r2SCAN+rVV10 predicts that one triplet O2 molecule in Si32C16O48H32 model of organosilicate glass (SiCOH) in which one bridge in four is CH2 (lowest-energy site in one cell, centered 3.05 Å from the nearest atom of the pristine glass, shortest contact O–H 2.65 Å) (remark: not checked against measurements; the glass is a bond-switching model; the search can miss sites where the gas takes an electron or reacts) has a solution energy (from the free gas, negative if bound) of -0.29 eV and a zero-point correction to the solution energy of 0.02 eV.